| Crystal | Symmetry | Functional | Result |
|---|---|---|---|
| wolframite-type scandium niobate | - | PBEsol | ion-clamped dielectric constant 5.47; lowest zone-center optical phonon frequency 136 cm⁻¹; maximum phonon frequency ω$_{max}$ at Γ (with NAC) 834 cm⁻¹; average polar-mode frequency ⟨ω⟩ 248 cm⁻¹ |
| RbLiCrO4 | P31c | r2SCAN | ion-clamped dielectric constant 2.69; wavenumber of the softest optical phonon 52 cm⁻¹; maximum phonon frequency ω$_{max}$ at Γ (with NAC) 993 cm⁻¹; frequency of Li vibrating in phase with its periodic images 425 cm⁻¹ |
| monoclinic LiBePdBr$_5$ | Pm, no. 6 | r2SCAN | ion-clamped dielectric constant 3.79 |
| orthorhombic yttrium oxytungstate (Y$_2$WO$_6$) | P2$_1$2$_1$2$_1$, no. 19 | r2SCAN | ion-clamped dielectric constant 4.28; wavenumber of the softest optical phonon 35 cm⁻¹; maximum phonon frequency ω$_{max}$ at Γ (with NAC) 842 cm⁻¹ |